DFT results

1. ZnCdV₂O₇ (C2): HSEsol (remark: doubtful: it includes the strain energy of another functional's geometry) mixing enthalpy with respect to C2/m Cd₂V₂O₇ and C2/m Zn₂V₂O₇ 7.326 meV/atom